Calculated properties

[HSE06 on r2SCAN geometries] InGaZnO4 quenched into the amorphous state at 270 K ps⁻¹, O atom (bonded to 1 In, 1 Ga and 2 Zn at 1.89 to 2.17 Å), quenched, defect-free, sample ID 6 (remark: such values missed their lab check; a learned potential made the glass): nuclear quadrupole coupling constant C_Q of ¹⁷O = 1.93 MHz